DFT results

1. ZrAl3 [I4/mmm], D023 structure, in shear on (001) along [110], other stresses relaxed: DFT-r2SCAN stiffness of the softest long-wavelength acoustic wave (at 17.5% shear strain) 32.6 GPa
2. ZrN [#225], under a constant hydrostatic tension of 2 GPa, in tension along [111], other stresses relaxed, stress and strain counted from the hydrostatic state: DFT-r2SCAN (remark: past the first instability in r2SCAN) stiffness of the softest long-wavelength acoustic wave (at 20% tensile strain) 8.1 GPa, stiffness of the softest long-wavelength acoustic wave (at 22.5% tensile strain) -16.6 GPa, stiffness of the softest long-wavelength acoustic wave (at 25% tensile strain) -40.3 GPa, stiffness of the softest long-wavelength acoustic wave (at 37.5% tensile strain) -126.7 GPa
3. Mo3Si [#223], Cr3Si-type structure, in shear on (011) along [100], other stresses relaxed: DFT-r2SCAN stiffness of the softest long-wavelength acoustic wave (at 17.5% shear strain) 73.0 GPa, stiffness of the softest long-wavelength acoustic wave (at 24.5% shear strain) 31.6 GPa
4. HfC [#225], in tension along [100], other stresses relaxed: DFT-r2SCAN stiffness of the softest long-wavelength acoustic wave (at 5% tensile strain) 150.4 GPa, stiffness of the softest long-wavelength acoustic wave (at 7.5% tensile strain) 123.0 GPa
5. AlCo [#221], in tension along [100], other stresses relaxed: DFT-r2SCAN (remark: run without spin, though a magnetic state lies lower at the highest stress; past the first instability in r2SCAN) stiffness of the softest long-wavelength acoustic wave (at 27.5% tensile strain) 39.3 GPa, stiffness of the softest long-wavelength acoustic wave (at 30% tensile strain) 34.6 GPa, stiffness of the softest long-wavelength acoustic wave (at 35% tensile strain) 15.5 GPa, stiffness of the softest long-wavelength acoustic wave (at 55% tensile strain) -43.4 GPa
6. Ni [Fm-3m], in tension along [111], other stresses relaxed: DFT-PBEsol (remark: past the first instability in PBEsol) stiffness of the softest long-wavelength acoustic wave (at 15% tensile strain) -3.4 GPa, stiffness of the softest long-wavelength acoustic wave (at 17.5% tensile strain) -10.7 GPa, stiffness of the softest long-wavelength acoustic wave (at 20% tensile strain) -16.4 GPa
7. Pt [Fm-3m], in tension along [111], other stresses relaxed: DFT-r2SCAN (remark: a lower, probably false magnetic state was set aside) stiffness of the softest long-wavelength acoustic wave (at 2.5% tensile strain) 16.4 GPa
8. Ni2Al3 [P-3m1], D513 structure, in tension along [10-10], other stresses relaxed: DFT-r2SCAN stiffness of the softest long-wavelength acoustic wave (at 15% tensile strain) 18.2 GPa
9. ZnO [#186], wurtzite structure, in biaxial tension in (0001), equal strains in the plane, free along its normal: DFT-r2SCAN stiffness of the softest long-wavelength acoustic wave (at 5.5% biaxial strain) 18.3 GPa
10. AlP [#216], in tension along [100], other stresses relaxed: DFT-r2SCAN stiffness of the softest long-wavelength acoustic wave (at 20% tensile strain) 9.1 GPa, stiffness of the softest long-wavelength acoustic wave (at 27.5% tensile strain) 3.7 GPa, stiffness of the softest long-wavelength acoustic wave (at 30% tensile strain) 2.1 GPa
11. Pd2Si [#189], Fe2P-type structure, in shear on (11-20) along [0001], other stresses relaxed: DFT-r2SCAN stiffness of the softest long-wavelength acoustic wave (at 14% shear strain) 6.6 GPa
12. Al3Pd2 [#164], D513 structure, in shear on (10-11) along [-12-10], other stresses relaxed: DFT-r2SCAN (remark: the indices depend on the axes' setting, which may be turned 180° about c from the usual one; past the first instability in r2SCAN) stiffness of the softest long-wavelength acoustic wave (at 24.5% shear strain) -12.9 GPa